formula, symmetry, system, method, remark, result, observed
HgCs2SiTe4, C2, -, r2SCAN+rVV10, -, formation energy -0.7 eV/atom, -
BaSrBe4N4 (barium strontium beryllium nitride), I4/mcm, -, r2SCAN+rVV10, -, formation energy -1.2 eV/atom, -
Sc8Se3S4, C2/m, -, DFT-r2SCAN, -, shear modulus 47 GPa; Young's modulus 119 GPa, -
Na2Nb3O6 (sodium niobium oxide), P6_3/mcm, -, DFT-r2SCAN, -, formation energy -2.6 eV/atom, -
In12Ga4BiP15, I-43m, -, DFT-r2SCAN, -, density 4.84 g/cm³; energy above competing phases 24 meV/atom; cohesive energy 3.29 eV/atom, -
Pt-Zn compound Pt5Zn2, Ibam, -, DFT-r2SCAN, -, net magnetic moment 0.0 μB/atom, -
SrMg9Pd3, C2/m, -, DFT-r2SCAN, -, volume 21 Å³/atom, -
Zr-Ru-Pb-Sn compound Zr2Ru4PbSn, P4/mmm, -, DFT-r2SCAN, -, bulk modulus 201 GPa, -
LaCuSb2 (lanthanum copper antimonide), P4/nmm, (101) surface, DFT-r2SCAN, -, surface energy 0.7 J/m2, -
TiSnWO7 (titanium tin tungsten oxide), P2_1/c, -, DFT-HSE06, -, computed least direct gap 2.94 eV; computed band gap with spin-orbit coupling 2.95 eV, -
Bi2GeO5, Cmc2_1, -, DFT-HSE06, -, computed least direct gap 3.87 eV; computed band gap with spin-orbit coupling 3.59 eV; density 7.96 g/cm³; energy above competing phases 20 meV/atom, "Bi2GeO5 (orthorhombic, Cmc21): optical gap = 3.35 eV (powder, nanostructure, from absorption edge near 370 nm, nanosheet microflowers, UV-vis diffuse reflectance)"
In9B28N37, P3, -, DFT-HSE06, -, computed least direct gap 0.66 eV; computed band gap with spin-orbit coupling 0.66 eV, -
Co-Ni compound CoNi2, Immm, H interstitial, DFT-r2SCAN, in a cell of 15 atoms, binding energy of one added H atom -0.24 eV; volume that one added H atom takes up 2.4 Å³, -
HfTi3O8, C222, (101) surface, r2SCAN+rVV10, -, surface energy 1.0 J/m2, -
KPb14MoS16 (potassium lead molybdenum sulfide), I4/mmm, (211) surface, r2SCAN+rVV10, -, surface energy 0.5 J/m2, -
W2OsN (tungsten osmium nitride), P-6m2, species: N2, DFT-r2SCAN, -, energy to give off N2 2.23 eV per molecule; mass that the first step gives off as N2 2.4 %, -